Calculated properties

Task: estimate the r²SCAN result for a Ni interstitial in orthorhombic Ni2Si in Pnma (remark: not checked against measurements).
Answer: activation volume of migration along the c axis 1.1 Å3, Vineyard attempt frequency along c 1.9 THz and absolute value of the imaginary vibrational frequency at the transition state for the jump along the c axis 0.9 THz

Task: estimate the r²SCAN result for substitutional Si on the Rh sublattice paired with a single Rh vacancy in orthorhombic Rh2Si in Pnma (remark: not checked against measurements).
Answer: activation volume of migration along the c axis 1.2 Å3, Vineyard attempt frequency along c 85 THz and absolute value of the imaginary vibrational frequency at the transition state for the jump along the c axis 2.9 THz

Task: estimate the r²SCAN result for a Hf vacancy defect in orthorhombic AlHf in Cmcm (remark: not checked against measurements; a lower path may exist; uses lower magnetic states in which it wasn't relaxed).
Answer: migration volume along b 1.0 Å3, Vineyard attempt frequency along b 29 THz and unstable-mode frequency (magnitude) at the saddle point for diffusion along the b axis 2.8 THz

Task: estimate the r²SCAN result for Y on Al's site paired with one Al vacancy in Al2Y in Fd-3m (remark: not checked against measurements).
Answer: migration volume 10.1 Å3, Vineyard prefactor 2.3 THz and imaginary mode frequency at the transition state (absolute value) 4.4 THz

Q: What does r²SCAN give for Mo-Al divacancy in Mo3Al in Pm-3n (remark: not checked against measurements; a lower path may exist)?
A: The migration volume is 2.4 Å3, the Vineyard prefactor is 7.2 THz and the imaginary mode frequency at the transition state (absolute value) is 4.4 THz.

Task: estimate the r²SCAN result for interstitial Au in AuAl2 in Fm-3m (remark: not checked against measurements).
Answer: migration volume 7.7 Å3, Vineyard prefactor 1.1 THz and imaginary mode frequency at the transition state (absolute value) 1.6 THz

Task: estimate the r²SCAN result for a Ca vacancy defect in tetragonal Al4Ca in I4/mmm (remark: not checked against measurements; a lower path may exist).
Answer: in-plane migration volume ΔV_m (basal plane) 23.4 Å3, ν* (Vineyard), ⊥ c 2.5 THz and absolute value of the imaginary vibrational frequency at the transition state for diffusion within the basal plane 4.4 THz

Q: What does r²SCAN give for a Si interstitial in cubic RuSi in Pm-3m (remark: not checked against measurements; a lower path may exist)?
A: The migration volume is 0.2 Å3, the Vineyard prefactor is 16 THz and the imaginary mode frequency at the transition state (absolute value) is 3.8 THz.

Q: What does r²SCAN give for an Al vacancy defect in orthorhombic Al6Re in Cmcm (remark: not checked against measurements)?
A: The activation volume of migration along the c axis is 1.5 Å3, the Vineyard attempt frequency along c is 12 THz and the absolute value of the imaginary vibrational frequency at the transition state for the jump along the c axis is 4.2 THz.

Task: estimate the r²SCAN result for a Cu interstitial in monoclinic AlCu in C2/m (cell with β = 125°) (remark: not checked against measurements; the path runs obliquely to this direction).
Answer: migration volume for diffusion along [100] 5.3 Å3, Vineyard prefactor for migration along a 4.4 THz and imaginary mode frequency at the transition state (absolute value), hop along a 2.3 THz

Task: estimate the r²SCAN result for a Hf vacancy defect in tetragonal Hf2Si in I4/mcm (remark: not checked against measurements).
Answer: in-plane migration volume ΔV_m (basal plane) 2.3 Å3, ν* (Vineyard), ⊥ c 7.8 THz and absolute value of the imaginary vibrational frequency at the transition state for diffusion within the basal plane 2.5 THz

Q: What does r²SCAN give for Zr on Al's site paired with one Al vacancy in ZrAl in Cmcm (remark: not checked against measurements; uses lower magnetic states in which it wasn't relaxed)?
A: The activation volume of migration along the c axis is 3.2 Å3, the Vineyard attempt frequency along c is 1.7 THz and the absolute value of the imaginary vibrational frequency at the transition state for the jump along the c axis is 1.2 THz.

Q: What does r²SCAN give for Al–Hf vacancy pair in tetragonal Al3Hf in I4/mmm (D022 structure) (remark: not checked against measurements)?
A: The in-plane migration volume ΔV_m (basal plane) is -0.2 Å3, the ν* (Vineyard), ⊥ c is 8.2 THz and the absolute value of the imaginary vibrational frequency at the transition state for diffusion within the basal plane is 2.4 THz.

Q: What does r²SCAN give for a Si vacancy defect in orthorhombic NiSi in Pnma (remark: not checked against measurements)?
A: The activation volume of migration along the c axis is 4.8 Å3, the Vineyard attempt frequency along c is 8.4 THz and the absolute value of the imaginary vibrational frequency at the transition state for the jump along the c axis is 4.6 THz.

Task: estimate the r²SCAN result for Pd–Si vacancy pair in orthorhombic PdSi in Pnma (remark: not checked against measurements; a lower path may exist).
Answer: migration volume along b -5.0 Å3, Vineyard attempt frequency along b 410 THz and unstable-mode frequency (magnitude) at the saddle point for diffusion along the b axis 2.0 THz

Q: What does r²SCAN give for a Si vacancy defect in orthorhombic HfSi in Pnma (remark: not checked against measurements)?
A: The migration volume along b is 1.1 Å3, the Vineyard attempt frequency along b is 5.9 THz and the unstable-mode frequency (magnitude) at the saddle point for diffusion along the b axis is 5.1 THz.